Computed values

We ran r²SCAN on r²SCAN+rVV10 geometries on a B atom (bonded to 4 H and B; 1.8 Å above the adsorbate-free surface's top heavy atom) of intact adsorbed B2H6 on HfO2(001) (monoclinic, clean surface) (at a coverage of 0.95/nm²) (remark: the surface is metastable, as it has a lower form; at best metastable, as a reacted form is lower; a bond of the surface opens) and found that its Bader charge of B (ground state) is 1.80 e, its Bader charge of B (with the core hole, counting its charge) is -0.24 e and its adsorbate's gain of Bader electrons with the core hole (which overstates the charge transfer) is 0.26.